Simulation summary

Within HSE06+D3, monoclinic C₄H₉PO₄Se (Pc) (at 2 GPa) is found to have an average volume per atom of 10.0 Å³ per atom. tetragonal Ni₂PdAl (P4/mmm) (constrained to the PdPt₂Al lattice) was studied in r²SCAN, where its calculated band gap equals 0.00 eV. rhombohedral NbS₂H (R3m) was studied in DD-RSH-CAM, where its calculated minimum direct energy gap equals 2.786 eV. Within r²SCAN, Ta2Co3NiSi4 (P-4m2) is found to have a spin polarization around the Fermi energy of -19.74 %, a largest local magnetic moment (spin contribution) of 0.728 μB and an orbital magnetic moment μ_L of the most magnetic species of 0.015 μB. Within r²SCAN, Mo5Fe (C2/m) is found to have a density of states N(E) averaged over approximately E_F ± 0.2 eV of 0.719 states/eV per atom, a spin polarization around the Fermi energy of 25.42 % and a largest local magnetic moment (spin contribution) of 2.805 μB. orthorhombic PdSn₄ (Ccce) was studied in LDA (VWN), where its density of states N(E) averaged over approximately E_F ± 0.2 eV equals 0.329 states/eV per atom. tetragonal Y₂Co₅P₂ (P4/mmm) was studied in GGA-PBEsol, where its magnetization M equals 0.06 μB/atom. Within HSE06, cubic LiAu₂ (Fd-3m) is found to have a density of states N(E) averaged over approximately E_F ± 0.2 eV of 0.213 states/eV per atom. Within r²SCAN+SOC, tetragonal CsHI₂ (I4/mcm) (-1.5% [100] uniaxial strain) is found to have an average volume per atom of 42.8 Å³ per atom. Within GGA-PBEsol, tetragonal Ti₄N₂O₅ (I4cm) is found to have a Debye temperature from elastic wave velocities of 771.0 K. Within HSE06+D3(BJ), monoclinic HfTiPt₂S₈ (P2/m) is found to have a calculated minimum direct energy gap of 1.317 eV. trigonal Bi₄As₂Se₃ (P-3m1) (+1.5% strain along [1-100], no Poisson relaxation) was studied in LDA, where its calculated band gap equals 0.26 eV. Within HSEsol, rhombohedral W₆Cu₇ (R-3m) is found to have a density of states N(E) averaged over approximately E_F ± 0.4 eV of 0.483 states/eV per atom. Within SevenNet-0 (machine-learned potential), tetragonal LaNiGa₅ (P4/mmm) is found to have an incompressibility of 76 GPa. Within PBEsol+SOC, L12 TiCo₃ (Pm-3m) (+1.5% strain along [111], no Poisson relaxation) is found to have a calculated band gap of 0.00 eV. trigonal K₂AgF₃ (P-3m1) was studied in PET-MAD-S 1.6+D3(BJ) (machine-learned potential), where its average volume per atom equals 17.0 Å³ per atom. Within PBEsol+D3(BJ), Zn6S4SeTe (P3m1) (remark: doubtful: it includes the strain energy of another functional's geometry) is found to have a formation energy from the elements of -0.68 eV atom⁻¹. Ce2SeH4 (R-3m) was studied in MACE-MPA-0 (machine-learned potential) (remark: without LO-TO splitting), where its highest Γ-point phonon frequency equals 1115 cm⁻¹. tetragonal Ir₄HgGa₃ (P4/mmm) was studied in SCAN, where its density of states N(E) averaged over approximately E_F ± 0.2 eV equals 0.378 states/eV per atom. W6Ni7 (R-3m) (+1% biaxial strain in the (0001) plane) was studied in GGA-PBEsol, where its average volume per atom equals 12.7 Å³ per atom. cubic CaSiCl₆ (Fm-3m) was studied in r²SCAN, where its average volume per atom equals 30.1 Å³ per atom. Within SevenNet-0 (machine-learned potential), YLu2TaO7 (Cmcm) is found to have a formation energy from the elements of -3.49 eV atom⁻¹. monoclinic Pd₆Au₅Ag (P2/m) was studied in rev-vdW-DF2 (remark: doubtful: the average over energy may be far from the value at the Fermi level itself, and can even change the other way), where its density of states N(E) averaged over approximately E_F ± 0.4 eV equals 0.824 states/eV per atom. monoclinic Mg₂GeO₄ (C2/m) (constrained to the Mg₂SnO₄ lattice) was studied in TPSS (remark: doubtful: a control may not isolate what it is meant to, or may not be quite as described), where its hole effective mass (harmonic mean over directions) equals 2.473 mₑ and its median optical excitation energy equals 9.489 eV. Experimentally, MgIn2Te4 (β-Cu2HgI4 type, I-42m) at ambient pressure has a density of 5.39 g/cm³. tetragonal MgIn₂Te₄ (I422) (at 4 GPa) was studied in r²SCAN, where its unit-cell edge length a equals 7.752 Å, its c equals 6.909 Å, its crystallographic density D_x equals 6.114 g/cm^3, its mean nearest-neighbour (NN) spacing equals 2.854 Å and its avg. NN distance at the In site (4 neighbors) equals 2.782 Å. Within GGA-PBEsol, Cr3Hf2Ta3C8 (P2/m) (+3% uniaxial strain along [001]) is found to have a largest local magnetic moment (spin contribution) of 1.659 μB and a uniaxial stress σ (positive in tension) of 12.80 GPa. C4H8N3O4As (P1) (at 2 GPa) was studied in rVV10, where its average volume per atom equals 8.9 Å³ per atom. Within r²SCAN+rVV10, orthorhombic Pt₄P₂O₉ (Pnma) is found to have a hole effective mass (harmonic mean over directions) of 1.614 mₑ. tetragonal PdCuAu₆ (I4/mmm) was studied in WC, where its density of states N(E) averaged over approximately E_F ± 0.2 eV equals 0.341 states/eV per atom. orthorhombic Fe₅Pt₆Pd (Cmmm) was studied in r²SCAN, where its magnetization M equals 1.59 μB/atom. trigonal CoNi₈CuSn₂ (P3m1) was studied in r²SCAN, where its magnetization M equals 0.34 μB/atom. rhombohedral YZrTiNi₉ (R3m) ((0001) biaxial strain, ε = +2%) was studied in GGA-PBEsol, where its average volume per atom equals 13.1 Å³ per atom.